## aqueous reaction HOOCCOOH + W(O)2(OH)(OW(O)2(OH)) → W(O)2(OH)(OC(O)(C(O)(OH))) + W(O)2(OH)2, purely implicit solvation in pure water, undissociated molecules at 1 M
DLPNO-CCSD(T)/CBS//B3LYP-D4 plus ωB97M-V/SMD solvation results
remark: checked against only a few measurements
Gibbs free energy of reaction at 25 °C: 40.0 kJ mol⁻¹

## conversion of H₂O₂ and Zn(OH)(SeH)(H₂O)₂ to H₂O and Zn(OH)(OSeH)(H₂O)₂ in an aqueous medium, purely implicit solvation in pure water, undissociated molecules at 1 M
LC-ωPBE-D3(BJ)/SMD//B3LYP-D4 results
remark: checked against only a few measurements
Gibbs free energy of reaction at 25 °C: -150.1 kJ mol⁻¹

## the aqueous reaction HF + C2H8O2Si2 (SMILES O[Si]1(O)C[SiH2]C1) → SiF(OH)2(CH2SiH2CH3), undissociated molecules at 1 mol/L in pure water, no explicit solvent
r²SCAN-D4/SMD//B3LYP-D4 results
remark: checked against only a few measurements; the continuum hydrates HF too weakly
Gibbs free energy of reaction at 25 °C: -196.8 kJ mol⁻¹

## conversion of SiF₃(SiH₂PH₂) and H₂O to SiF₃(OH) and SiH₃(PH₂) in an aqueous medium, purely implicit solvation in pure water, undissociated molecules at 1 M
LC-ωPBE-D3(BJ)/SMD//B3LYP-D4 results
remark: checked against only a few measurements
Gibbs free energy of reaction at 25 °C: -105.0 kJ mol⁻¹

## conversion of CH₃C(O)OOH and Si(OH)₃(SiH₂PH₂) to CH₃COOH and Si(OH)₃(OSiH₂PH₂) in an aqueous medium, purely implicit solvation in pure water, undissociated molecules at 1 M
ωB97M-V/SMD//B3LYP-D4 results
remark: checked against only a few measurements
Gibbs free energy of reaction at 25 °C: -553.8 kJ mol⁻¹
electronic energy of reaction: -561.6 kJ mol⁻¹

## aqueous reaction C2H8O2Si2 (SMILES C[Si]1(C)O[SiH2]O1) + H2O → Si(OH)(CH3)2(OSiH2OH), purely implicit solvation in pure water, undissociated molecules at 1 M
LC-ωPBE-D3(BJ)/SMD//B3LYP-D4 results
remark: checked against only a few measurements
Gibbs free energy of reaction at 25 °C: -77.0 kJ mol⁻¹

## the aqueous reaction H3PO4 + AlCl2(PH2)(H2O) → P(O)(OH)2(OAlCl2(H2O)) + PH3, undissociated molecules at 1 mol/L in pure water, no explicit solvent
LC-ωPBE-D3(BJ)/SMD//B3LYP-D4 results
remark: checked against only a few measurements
Gibbs free energy of reaction at 25 °C: -115.6 kJ mol⁻¹

## conversion of HBr and Zn(OH)(SeH)(H₂O)₂ to ZnBr(OH)(H₂O)₂ and SeH₂ in an aqueous medium, purely implicit solvation in pure water, undissociated molecules at 1 M
PBE0-D3(BJ)/SMD//B3LYP-D4 results
remark: checked against only a few measurements
Gibbs free energy of reaction at 25 °C: -53.9 kJ mol⁻¹

## the aqueous reaction Si(CH3)2(OSiH3)(CH2CH2CF3) + HF → SiF(CH3)2(CH2CH2CF3) + SiH3(OH), undissociated molecules at 1 mol/L in pure water, no explicit solvent
LC-ωPBE-D3(BJ)/SMD//B3LYP-D4 results
remark: checked against only a few measurements; the continuum hydrates HF too weakly
Gibbs free energy of reaction at 25 °C: -29.3 kJ mol⁻¹

## conversion of H₂O₂ and Al(OH)₂(PH₂)(H₂O) to H₂O and Al(OH)₂(OPH₂)(H₂O) in an aqueous medium, purely implicit solvation in pure water, undissociated molecules at 1 M
r²SCAN-D4/SMD//B3LYP-D4 results
remark: checked against only a few measurements
Gibbs free energy of reaction at 25 °C: -402.6 kJ mol⁻¹

## the aqueous reaction HF + Sc(OH)2(NHScCl2(H2O))(H2O) → Sc(OH)2(NH2)(H2O) + ScFCl2(H2O), undissociated molecules at 1 mol/L in pure water, no explicit solvent
r²SCAN-D4/SMD//B3LYP-D4 results
remark: checked against only a few measurements; the continuum hydrates HF too weakly
Gibbs free energy of reaction at 25 °C: -103.1 kJ mol⁻¹

## conversion of HOCl and GeH(SiH₃)₃ to HCl and Ge(OH)(SiH₃)₃ in an aqueous medium, purely implicit solvation in pure water, undissociated molecules at 1 M
ωB97M-V/C-PCM//B3LYP-D4 results
remark: checked against only a few measurements
Gibbs free energy of reaction at 25 °C: -252.3 kJ mol⁻¹

## aqueous reaction C6H5F3Si (SMILES F[Si](F)(F)c1ccccc1) + H2O → SiF3(OH) + C6H6 (SMILES c1ccccc1), purely implicit solvation in pure water, undissociated molecules at 1 M
LC-ωPBE-D3(BJ)/SMD//B3LYP-D4 results
remark: checked against only a few measurements
Gibbs free energy of reaction at 25 °C: -95.0 kJ mol⁻¹

## conversion of CH₃C(O)OOH and Si(OH)(GeH₃)₂(SiH₃) to CH₃COOH and Si(OH)(GeH₃)(SiH₃)(OGeH₃) in an aqueous medium, purely implicit solvation in pure water, undissociated molecules at 1 M
ωB97M-V/C-PCM//B3LYP-D4 results
remark: checked against only a few measurements
Gibbs free energy of reaction at 25 °C: -443.6 kJ mol⁻¹

## aqueous reaction H3PO4 + [SiF3(OAl(OH)3)]⁻ → SiF3(OP(O)(OH)2) + [Al(OH)4]⁻, purely implicit solvation in pure water, undissociated molecules at 1 M
PBE0-D3(BJ)/SMD//B3LYP-D4 results
remark: checked against only a few measurements
Gibbs free energy of reaction at 25 °C: 65.9 kJ mol⁻¹

## [SiF₃(BH₃)]⁻ + H₂O → [BH₄]⁻ + SiF₃(OH) (in water), purely implicit solvation in pure water, undissociated molecules at 1 M
LC-ωPBE-D3(BJ)/SMD//B3LYP-D4 results
remark: checked against only a few measurements
Gibbs free energy of reaction at 25 °C: -42.0 kJ mol⁻¹

## conversion of SiF(OH)₂(CH₃) and H₂O₂ to SiF(OH)₂(OCH₃) and H₂O in an aqueous medium, purely implicit solvation in pure water, undissociated molecules at 1 M
LC-ωPBE-D3(BJ)/SMD//B3LYP-D4 results
remark: checked against only a few measurements
Gibbs free energy of reaction at 25 °C: -319.3 kJ mol⁻¹

## the aqueous reaction H2O + Hf(OH)3(OHfF2(OH)) → HfF2(OH)2 + Hf(OH)4, undissociated molecules at 1 mol/L in pure water, no explicit solvent
ωB97M-V/SMD//B3LYP-D4 results
remark: checked against only a few measurements
Gibbs free energy of reaction at 25 °C: 4.8 kJ mol⁻¹
electronic energy of reaction: 40.9 kJ mol⁻¹

## conversion of SiF₃(NHBH₂) and HF to BH₂(NH₂) and SiF₄ in an aqueous medium, purely implicit solvation in pure water, undissociated molecules at 1 M
ωB97M-V/C-PCM//B3LYP-D4 results
remark: checked against only a few measurements
Gibbs free energy of reaction at 25 °C: -70.1 kJ mol⁻¹

## conversion of In(OH)₂(OInCl₂(H₂O))(H₂O) into InCl₃(H₂O) and In(OH)₃(H₂O) by reaction with HCl in water, purely implicit solvation in pure water, undissociated molecules at 1 M
PBE0-D3(BJ)/SMD//B3LYP-D4 results
remark: checked against only a few measurements
Gibbs free energy of reaction at 25 °C: -38.8 kJ mol⁻¹

## Si(OH)₃(OCH₃) + H₃PO₄ → CH₃OH + Si(OH)₃(OP(O)(OH)₂) in aqueous solution, purely implicit solvation in pure water, undissociated molecules at 1 M
r²SCAN-D4/SMD//B3LYP-D4 results
remark: checked against only a few measurements
Gibbs free energy of reaction at 25 °C: -2.0 kJ mol⁻¹

## reaction in water with H₂O₂ and TiF₃(OSi(OH)₃) as reactants and TiF₃(OOH) and Si(OH)₄ as products, purely implicit solvation in pure water, undissociated molecules at 1 M
PBE0-D3(BJ)/SMD//B3LYP-D4 results
remark: checked against only a few measurements
Gibbs free energy of reaction at 25 °C: 2.3 kJ mol⁻¹

## reaction in water with HF and Mo(O)₂(OH)(NHMo(O)₂(OH)) as reactants and Mo(O)₂(OH)(NH₂) and Mo(O)₂F(OH) as products, purely implicit solvation in pure water, undissociated molecules at 1 M
LC-ωPBE-D3(BJ)/SMD//B3LYP-D4 results
remark: checked against only a few measurements; the continuum hydrates HF too weakly
Gibbs free energy of reaction at 25 °C: -84.7 kJ mol⁻¹